DFT results

PBEsol gives tetragonal Ir$_{2}$PdZn$_{4}$ [I4/mmm] (remark: without LO-TO splitting) a highest zone-center phonon of 265 cm-1.
PBEsol gives trigonal Pb$_{3}$Sn$_{3}$S$_{2}$Se$_{4}$ [P$\bar{3}$m1] (+2.25% [1$\bar{1}$00] uniaxial strain, lateral dimensions fixed) (remark: without LO-TO splitting) a highest zone-center phonon of 220 cm-1.